{"compound": "La4Te3S", "space_group": "R-3m", "system": "Y substituting for La (next to 6 Te), 1 in 16", "method": "SevenNet-0 (machine-learned potential)", "substitution energy [eV]": 0.5}
{"compound": "HfNb₅Pd₄Al₆", "space_group": "Amm2", "method": "DFT-HSE06", "density of states within about 0.4 eV of the Fermi level [states/eV per atom]": 0.392, "energy of mixing from Hf3Pd2Al3 and Nb3Pd2Al3 in the P-62m structure [meV/atom]": 4.794}
{"compound": "ZrTiCu(100) surface", "space_group": "P4/nmm", "system": "thickness t = 7.6 Å", "method": "TM", "work function [eV]": 3.7}
{"compound": "AuCu2InSn4", "space_group": "P-3m1", "method": "DFT-r2SCAN", "energy of formation [eV/atom]": 0.0}
{"compound": "Pd₄Ge(100) surface", "space_group": "Cmmm", "system": "thickness t = 4.0 Å", "method": "DFT-PBEsol", "surface energy [J/m2]": 1.5}
{"compound": "Sr₂Pd₂Ga", "space_group": "C2/c", "method": "DFT-r2SCAN", "shortest distance between two atoms [Å]": 2.580}
{"compound": "ordered Mg₀.₂Cd₀.₈Te(112̄0) surface", "space_group": "R3m", "system": "thickness t = 6.9 Å", "method": "DFT-PBEsol", "electron affinity [eV]": 3.7}
{"compound": "Fe₅AlSi₄", "space_group": "P4/mmm", "method": "DFT-r2SCAN", "remark": "doubtful: it includes the strain energy of another functional's geometry", "energy of formation [eV/atom]": -0.3}
{"compound": "MgHf₄S₈", "space_group": "C2/m", "system": "P_S (site 2 of 3), 1 in every 16 substituted", "method": "r2SCAN+SOC", "density of states within about 0.4 eV of the Fermi level [states/eV per atom]": 0.315}
{"compound": "Co3Ni", "space_group": "Pm-3m", "system": "(111) surface, 4.0 Å film", "method": "DFT (LDA)", "calculated band gap [eV]": 0.0}
{"compound": "BeCuAgCl4", "space_group": "I-4", "method": "PET-OMAD-S (machine-learned potential)", "volume [Å³/atom]": 22}
{"compound": "Mg₂V₃O₈(100) surface", "space_group": "C2/m", "system": "thickness t = 4.9 Å", "method": "DFT-HSE06", "surface energy [J/m2]": 1.0}